crystal; system; functional; remark; result
uncovered monoclinic WO₃ (001); etch step F2(g) → F (on 1 O) + F (on 1 W) (F2 breaking its F-F bond), surface area of 1.08 nm² per cell; transition-state theory on HSE06-D3(BJ)//r2SCAN+rVV10; "not checked against measurements; a lower path may exist"; "log10 r (r in s⁻¹ per free site) from the gas phase at 1 Torr, 25 °C -9.7; log10 r (r in s⁻¹ per free site) from the gas phase at 1 Torr, 250 °C -4.7; log10 r (r in s⁻¹ per free site) from the gas phase at 1 Torr, 600 °C -1.9"
a-Si₃N₄ (4.3 F nm⁻², 4.3 NH nm⁻²); etch step H(g) → H (on the site's neighbour N), with none of the surface's bonds parted (the first reaction of H• near the Si-N back bond (to *NH) of (*N)2(*NH)SiF), near the site: one N that starts bonded to H at 1.01, Si at 1.69 and Si at 1.71 Å, 1.16 nm² cell; transition-state theory on RPBE//r2SCAN+rVV10; "r2SCAN+rVV10 missed its lab check on barriers; another bond may react more easily; its edge-sharing tetrahedra may be unusually reactive; one patch of a glass that a learned potential made; one site of one small amorphous model; semilocal DFT tends to lower or remove radicals' barriers; the surface is metastable, as it has a lower form"; "log₁₀ of the barrier-crossing rate (s⁻¹ per free site) from the gas phase at 25 °C and 1 Torr -8.4; log₁₀ of the barrier-crossing rate (s⁻¹ per free site) from the gas phase at 250 °C and 1 Torr -2.7; log₁₀ of the barrier-crossing rate (s⁻¹ per free site) from the gas phase at 600 °C and 1 Torr 0.3"